Simulation summary

We ran r²SCAN+rVV10 with HSE06 band edges on trigonal ZrS₂(0001) grown on cubic Cs₂SnCl₆(111) and found that its valence band step from the substrate to the film is 1.06 eV and its conduction band step from the substrate to the film is -1.19 eV.
We ran r²SCAN+rVV10 with HSE06 band edges on rock-salt MgO(100) grown on monoclinic Ag₂SiS₃(001) and found that its valence band step from the substrate to the film is -1.00 eV and its conduction band step from the substrate to the film is 3.18 eV.
When cubic MgS(100) grown on orthorhombic Si₂CN₄(100) is calculated with r²SCAN+rVV10 with HSE06 band edges, the valence band step from the substrate to the film is 0.150 eV and the conduction band step from the substrate to the film is -1.78 eV.
When trigonal BeF₂(10-10) grown on monoclinic ScNbO₄(010) is calculated with r²SCAN+rVV10 with HSE06 band edges, the valence band step from the substrate to the film is -2.19 eV and the conduction band step from the substrate to the film is 3.73 eV.